First-principles data

HSE06 on r²SCAN geometries run on non-crystalline In2O3, O atom (bonded to 3 In at 2.03 to 2.15 Å) (the lower in coupling of 2 such), melt-quench model no. 7, without defects (remark: such values missed their lab check; a learned potential made the glass) finished: C_Q (e²qQ/h) of ¹⁷O = 3.44 MHz
HSE06 on r²SCAN+rVV10 geometries run on polar orthorhombic HfO2 (space group 29) with cation-site Er at 6.25% and compensating O vacancies on 1.56% of the O sublattice, εxx = εyy = +2% referred to the polar phase's (111) plane, this phase's own lowest-energy orientation, one SQS realization, Hf30Er2O63 (remark: not checked against measurements) finished: film energy relative to the polar orthorhombic phase (Pca2_1) film = 0.0 meV per formula unit
HSE06 ΔSCF on r²SCAN+rVV10 geometries run on beta-Si3N4 (10-10) (clean surface), surface Si atom (bonded to 4 N; 0.6 Å below the adsorbate-free surface's top heavy atom; one of 3 alike) beside intact adsorbed HNMe2, surface concentration Γ = 0.76 nm⁻² (remark: its lab check passed, but had no case like this; a bond of the surface opens) finished: BE(Si 2p3/2) relative to E_vac of the surface prior to adsorption (single-line experimental calibration) = 108.38 eV, Si 2p3/2 binding energy shift relative to the substrate peak = 0.94 eV
PBEsol ΔSCF on r²SCAN geometries run on monoclinic hafnium oxide (#14), Y at the Hf position next to Mg at the Hf position, charge -1, atom: Y with 7 O at 2.17 to 2.85 Å, part of the defect (remark: such values missed their lab check, which had only other elements) finished: Y 3d core-level shift with respect to Y_Hf in the -1 charge state = 0.32 eV